First-principles data

hexagonal Y10In3Te3 in P-62m, no. 189, point defect S_Te, 1-in-6 replacement by r2SCAN+rVV10 => substitution energy -0.4 eV